Simulation summary

crystal, space group, case, functional, remark, result, measured
monoclinic Mg4CuIn, C2/c, "point defect Sn_Mg (13-fold site), on 1 of 16 sublattice sites", PBEsol, -, substitution energy E_sub 0.0 eV, -
FeCo5Pd2, P3m1, "(11-20) surface, 6.4 Å film", HSE06, "doubtful: the cells may be in different spin or electronic states, so their differences needn't come from the stated change", electronic DOS in a window of about ±0.2 eV centered on the Fermi energy 0.178 states/eV per atom; electron spin polarization in an energy window around EF 10.24 %; maximum local spin moment 3.359 μ_B, -
hexagonal HfCrAlC, P-6m2, "point defect Sn_Al (next to 6 Al and 6 Cr), on 1 of 8 sublattice sites", r²SCAN+rVV10, -, electronic DOS in a window of about ±0.4 eV centered on the Fermi energy 0.353 states/eV per atom; electron spin polarization in an energy window around EF 15.41 %; total magnetization of the cell 15.12 μ_B; maximum local spin moment 2.009 μ_B, -
MgMo2Si2, P4/mbm, "(100) surface, 13.2 Å film", HSE06, -, work function 4.2 eV, -
chalcopyrite magnesium silicon phosphide, -, "point defect Zr_Mg, on 1 of 10 sublattice sites", r²SCAN+rVV10, -, total magnetization of the cell 1.962 μ_B; maximum local spin moment 0.870 μ_B, -
orthorhombic Ca2Zn2S3O, Pmm2, -, WC, -, atomic volume 18 A^3/atom, -
rhombohedral Y8P3Te4Se, R-3m, "point defect Lu_Y (next to 3 P and 3 Te), on 1 of 16 sublattice sites", PBEsol, -, substitution energy E_sub 0.3 eV, -
B3 beryllium selenide, -, "point defect Co_Be, on 1 of 16 sublattice sites", r²SCAN, -, total magnetization of the cell 2.999 μ_B; maximum local spin moment 2.390 μ_B, -
orthorhombic Cd2HgSeTe2(010) slab, Cmc2_1, film thickness 7.8 Å, HSE12, -, "calculated direct gap Eg,dir 2.154 eV", -
rhombohedral WMoS2Te2, R3m, "point defect Bi_Mo, on 1 of 4 sublattice sites", r²SCAN+rVV10, "doubtful: the moment doesn't fit the electron count, so bands are partly filled on this k-mesh", total magnetization of the cell 0.556 μ_B; maximum local spin moment 0.084 μ_B, -
corundum-type Ti2O3, R-3c, -, r²SCAN, -, unit-cell parameter a 5.095 Å; c-axis lattice parameter 13.77 Å, "a = 5.16, c = 13.57 Å"
TlSe-type InGaTe2, I4/mcm, "point defect Pb_In, on 1 of 8 sublattice sites", optB86b-vdW, -, calculated HOMO-LUMO gap 0.000 eV, -
orthorhombic mercury selenide(110) slab, Pmn2_1, film thickness 7.8 Å, sX-LDA, -, ionisation energy 6.1 eV, HgSe (F-43m): ionisation energy 5.8 eV (photoelectric threshold)
HfZrTi4N6, P3m1, "neutral N vacancy (site 2 of 6), 48-atom cell", r²SCAN, -, electronic DOS in a window of about ±0.4 eV centered on the Fermi energy 0.400 states/eV per atom, -
triclinic La6Bi2AsTe3, P-1, "point defect Ge_Bi, on 1 of 6 sublattice sites", PBEsol, -, substitution energy E_sub 0.2 eV, -
monoclinic Ga7AlP8, Pm, "point defect H_i^0, 32-site supercell", HSE06, -, calculated largest energy gap near the Fermi level 1.051 eV; calculated HOMO-LUMO gap 0.573 eV; total magnetization of the cell 1 μ_B; maximum local spin moment 0.078 μ_B, -